DFT results

HSE06 ΔSCF on r2SCAN geometries predicts that an O atom (neighbours Ga at 1.91 Å (which has 4 O), Zn at 1.93 Å (4 O), Zn at 2.13 Å (4 O), In at 2.18 Å (3 O); 2.52 Å from the defect) at an O vacancy (charge 0; the missing O was bonded to 3 In and 1 Zn; nearest metals In at 1.3 Å, In at 2.1 Å, Zn at 2.2 Å, In at 2.9 Å and Ga at 3.0 Å) in amorphous InGaZnO4 (remark: not checked against measurements; a learned potential made the glass) has a XPS chemical shift ΔE_b of the O 1s level relative to its mean in the defect-free film of 0.26 eV.
HSE06 on r2SCAN+rVV10 geometries gives a 5-layer stack of MoS2 in AbA BcB AbA BcB CbC stacking (sites lettered from the bottom, anions in capitals) (remark: not checked against measurements) an E_CBM(K) − E_vac (top side) of -4.270 eV, a layer-projected weight of the conduction band minimum (CBM) on layer 1 from the bottom of 0.00 %, a layer-projected weight of the conduction band minimum (CBM) on layer 2 from the bottom of 0.00 %, a layer-projected weight of the conduction band minimum (CBM) on layer 3 from the bottom of 100 %, a layer-projected weight of the conduction band minimum (CBM) on layer 4 from the bottom of 0.00 % and a layer-projected weight of the conduction band minimum (CBM) on layer 5 from the bottom of 0.00 %.
r2SCAN+rVV10 gives dicarbonyl(cyclopentadienyl)(ethyl)ruthenium adsorbed on a full inhibitor layer of aniline (bound by aniline → C6H6N* + ½ H2; 1.9 per nm²) on clean Ru(0001) (1.57 nm² cell) a nearest-neighbor distance from the molecule's O to surface Ru of 2.24 Å, a nearest-neighbor distance from the molecule's C to surface Ru of 1.91 Å, a z-position of the precursor Ru relative to the top heavy atom of the undisturbed layer of 0.6 Å and a net Bader charge of the adsorbed molecule of -0.98 e.
r2SCAN+rVV10 predicts that the reaction N-H* + Zr(NMe2)4 → N-Zr(NMe2)3* + HNMe2 (first ligand exchange) on NH2- and H-passivated Si(100)-2×1 with one of each per dimer, lined up on opposite sides of the dimer row (1.18 nm² cell) has a saddle-point distance R(H···N) of the bond formed in the reaction of 1.34 Å, a saddle-point distance R(Zr···N) of the bond formed in the reaction of 2.43 Å, a TS bond length of the scissile N-H bond of 1.26 Å, a TS bond length of the scissile Zr-N bond of 2.30 Å and a lower bound on the imaginary frequency of the transition state of 1055 1/cm.